PBEsol+D3(BJ) gives substitutional nitrogen on the sulfur site in hexagonal ZnS (1-in-18 replacement) (remark: doubtful) a net spin magnetisation per cell of 0.000 μ_B and a largest single-site spin moment (m_max) of 0.000 μ_B. PBEsol+U predicts that a neutral nickel vacancy in beta-H2NiO2 (biaxial ε∥ = +0.75% on (0001), 45 atoms/cell) has a net spin magnetisation per cell of 14 μ_B and a largest single-site spin moment (m_max) of 1.668 μ_B. RPBE predicts that a neutral germanium vacancy in ordered Ge0.5Si0.5O2 (P21212, orthorhombic) (24 atoms/cell) has a net spin magnetisation per cell of 4 μ_B and a largest single-site spin moment (m_max) of 0.537 μ_B. DFT-PBE predicts that substitutional nitrogen on the oxygen site (site 1 of 4) in Mg4CdCuO6 (magnesium cadmium copper oxide) (P2/m, monoclinic) (dopant: N, 16.7%) (remark: doubtful: the moment doesn't fit the electron count, so bands are partly filled on this k-mesh) has a net spin magnetisation per cell of 1.639 μ_B and a largest single-site spin moment (m_max) of 0.540 μ_B. PBE+D3(BJ) gives substitutional bismuth on the selenium site in Cu2AlGaSe4 (copper aluminum gallium selenide) (I-4, tetragonal) (1-in-16 replacement) (remark: doubtful) a net spin magnetisation per cell of 0.111 μ_B and a largest single-site spin moment (m_max) of 0.051 μ_B. DFT-PBE gives a neutral phosphorus vacancy in K4ZnP2 (potassium zinc phosphide) (R-3m, rhombohedral) (28 atoms/cell) (remark: doubtful: the moment doesn't fit the electron count, so bands are partly filled on this k-mesh) a net spin magnetisation per cell of 0.750 μ_B and a largest single-site spin moment (m_max) of 0.018 μ_B. DFT-PBEsol predicts that substitutional boron on the silicon site (site 2 of 2) in LuSi2NbO8 (I-4m2, tetragonal) (1-in-6 replacement) has a net spin magnetisation per cell of 0.999 μ_B and a largest single-site spin moment (m_max) of 0.162 μ_B. r2SCAN+rVV10 gives substitutional cadmium on the indium site in InAl2P3 (indium aluminum phosphide) (I-4m2, tetragonal) (1-in-5 replacement) (remark: doubtful: the moment doesn't fit the electron count, so bands are partly filled on this k-mesh) a net spin magnetisation per cell of 0.723 μ_B and a largest single-site spin moment (m_max) of 0.047 μ_B. DFT-HSE06 predicts that a neutral aluminum vacancy (site 3 of 3) in Al5InN6 (aluminum indium nitride) (P2/m, monoclinic) (24 atoms/cell) (remark: doubtful: the moment doesn't fit the electron count, so bands are partly filled on this k-mesh) has a net spin magnetisation per cell of 0.500 μ_B and a largest single-site spin moment (m_max) of 0.350 μ_B. DFT-r2SCAN gives a neutral phosphorus vacancy (site 1 of 3) in ordered In0.6Al0.4P (Imm2, orthorhombic) (30 atoms/cell) a net spin magnetisation per cell of 1 μ_B and a largest single-site spin moment (m_max) of 0.103 μ_B. DFT-PBEsol predicts that substitutional bismuth on the tungsten site (site 1 of 2) in a sheet of W2MoS6 (tungsten molybdenum sulfide) (dopant: Bi, 25%) (remark: doubtful) has a net spin magnetisation per cell of 0.166 μ_B and a largest single-site spin moment (m_max) of 0.054 μ_B. rVV10 gives a neutral molybdenum vacancy (site 2 of 2) in W2Mo2S5Se3 (P3m1, trigonal) (36 atoms/cell) (remark: doubtful) a net spin magnetisation per cell of 0.159 μ_B and a largest single-site spin moment (m_max) of 0.047 μ_B. DFT-r2SCAN gives a neutral nitrogen vacancy (site 3 of 4) in ordered In0.75Al0.25N (P3m1, trigonal) (32 atoms/cell) (remark: doubtful) a net spin magnetisation per cell of 0.500 μ_B and a largest single-site spin moment (m_max) of 0.020 μ_B. DFT-PBE gives substitutional indium on the lead site in Pb2HfTiO6 (lead hafnium titanium oxide) (P4mm, tetragonal) (1-in-6 replacement) a net spin magnetisation per cell of 1 μ_B. mBJ gives substitutional antimony on the selenium site (next to 1 Mg and 3 Zn) in Mg3Zn3TeSe5 (P31m, trigonal) (dopant: Sb, 20%) (remark: doubtful: the moment doesn't fit the electron count, so bands are partly filled on this k-mesh) a net spin magnetisation per cell of 0.750 μ_B and a largest single-site spin moment (m_max) of 0.182 μ_B. DFT-PBE predicts that Si substituting for Sc in a sheet of ScTeCl (under +1% of biaxial strain in its plane, 14.3% Si) has a net spin magnetisation per cell of 1 μ_B and a largest single-site spin moment (m_max) of 0.209 μ_B. DFT-PBE gives substitutional sulfur on the chlorine site in zhangpeishanite (BaFCl) (1-in-8 replacement) a net spin magnetisation per cell of 0.999 μ_B and a largest single-site spin moment (m_max) of 0.496 μ_B. DFT (LDA) predicts that substitutional iodine on the sulfur site (site 3 of 8) in ZrSnS4 (zirconium tin sulfide) (P3m1, trigonal) (1-in-24 replacement) (remark: doubtful) has a net spin magnetisation per cell of 0.000 μ_B and a largest single-site spin moment (m_max) of 0.000 μ_B. r2SCAN+rVV10 gives substitutional germanium on the phosphorus site in LiPF6 (R-3, rhombohedral) (+3% biaxial strain in the (0001) plane (indexed on the ordered cell), 1 in 4) a net spin magnetisation per cell of 1 μ_B and a largest single-site spin moment (m_max) of 0.113 μ_B. DFT-r2SCAN predicts that a neutral ruthenium vacancy in RuTe2 (ruthenium telluride) (Pa-3, cubic) (24 atoms/cell) has a net spin magnetisation per cell of 0.000 μ_B and a largest single-site spin moment (m_max) of 0.000 μ_B. DFT-r2SCAN predicts that a neutral indium vacancy (site 3 of 3) in In3Ga2AlAs6 (indium gallium aluminum arsenide) (P3m1, trigonal) (36 atoms/cell) (remark: doubtful) has a net spin magnetisation per cell of 0.235 μ_B and a largest single-site spin moment (m_max) of 0.058 μ_B. DFT-PBE predicts that substitutional phosphorus on the sulfur site (site 3 of 3) in HfZrSe3S3 (Pm, monoclinic) (1-in-12 replacement) (remark: doubtful: the moment doesn't fit the electron count, so bands are partly filled on this k-mesh) has a net spin magnetisation per cell of 0.618 μ_B and a largest single-site spin moment (m_max) of 0.232 μ_B. DFT-PBE predicts that a neutral germanium vacancy (site 1 of 3) in ordered Si0.5Ge0.5 (P3m1, trigonal) (+1.5% biaxial strain in the (0001) plane (cubic {111}), 24-atom supercell) has a net spin magnetisation per cell of 0.001 μ_B and a largest single-site spin moment (m_max) of 0.000 μ_B. PBE+D3(BJ) predicts that substitutional arsenic on the tellurium site (next to 3 W) in WMoS3Te (P3m1, trigonal) (dopant: As, 16.7%) (remark: doubtful) has a net spin magnetisation per cell of 0.254 μ_B and a largest single-site spin moment (m_max) of 0.044 μ_B.